Calculated properties

[rev-vdW-DF2] a-InGaZnO4 (6.9 OH/nm²), band of the Si-H stretch of SiH3 bonded to O (the highest in wavenumber of 3 such; one mode per cell) at the reacting site before the step O-SiH3* + H2O → O-SiH2(OH)* + H2 (earlier: SiH3(NiPr2) binds at O-H and loses NiPr2 as HNiPr2), 1.2 nm² supercell (remark: one small patch, and a learned potential made the glass): mean length of the stretching bonds = 1.491 Å
[DFT-r2SCAN] α-quartz silica, complex of a Ge-for-Si substitution and Na in an interstitial position (Ge_Si–Na_i), total magnetization (μB): 1 for q = 0, 0 for q = -1, metastable minimum for q = -1 (remark: one charge is never the lowest (negative U); such values missed their lab check): emission width at 0 K (hole capture at charge -1) = 0.67 eV
[HSE06 on r2SCAN geometries] Ge_Zn-doped MgZnO2 (Pmc21) at 6.25% site fraction, 1.3×10²¹ Ge/cm³, ordered alloy, charge-neutral dopants repeated periodically, cell at the pristine-host r2SCAN lattice, dopant site symmetry m (Cs), spin-orbit omitted (remark: not checked against measurements; another form is close in energy, and other methods may prefer it): band velocity relative to the undoped band's (corrected for the array's band folding, conduction band, at the level that one electron per dopant would reach) = 0.92, spectral weight kept by the unfolded band (conduction band, at the level that one electron per dopant would reach) = 79 %, share of the band on Ge (conduction band, at the level that one electron per dopant would reach) = 3.7 %, share of the band on the replaced atom before doping (conduction band, at the level that one electron per dopant would reach) = 1.9 %
[ωB97X-D3(BJ)] gas-phase reaction Ti(CH3)Cl3 + N2H4 → Ti(NH2NH)(CH3)Cl2 + HCl: activation entropy at 298 K and 1 bar (from separated reactants, singlet path) = -166.1 J/(mol K), zero-point contribution to the activation enthalpy (from separated reactants, singlet path) = -7.6 kJ/mol
[rev-vdW-DF2] reaction Al(N(CH3)2)3* → Al(N(CH3)2)2* + N(CH3)2* on Al/Sc-terminated Al3Sc(111) precovered with 3.4 N(CH3)2 per nm², 2.03 nm² surface supercell (remark: the layer rearranges into a higher form than its reference, and a lower one may exist): Al-N distance in the transition state (breaking bond) = 2.71 Å, magnitude of the transition state's imaginary frequency (rigid slab) = 141 cm-1, net Bader charge on the adsorbate in the transition state = -1.21 e, zero-point correction to the forward barrier = 0.02 eV
[RPBE//rev-vdW-DF2] reaction AlH3(N(CH3)3)* → AlH3* + N(CH3)3* on Al-terminated Al3Ti(110) precovered with 6.4 I per nm², 1.4 nm² surface supercell (remark: the layer has a lower arrangement that the search missed; only an estimate, as no saddle converged; it binds differently on the clean surface): energy of the transition state less that on the clean surface, both relative to the gas = 0.86 eV
[G0W0@r2SCAN + r2SCAN+rVV10 relaxation energies] Al4Sb3As (P-43m), Bi on Al's site, an ordered alloy (remark: spin-orbit coupling matters here, and is left out; a charge may not be stable; not converged with the cell's size; not checked against measurements): transition level above valence band (+2/+1) = 0.22 eV
[PBEsol at r2SCAN's lattice] A-lanthanum oxide, complex of a Hf-for-La substitution and a N-for-O substitution (HfLa–NO), q = -2, 4-fold coordinated O site, C1 symmetry (nearly Cs): bond length N-Hf (at the defect) = 2.028 Å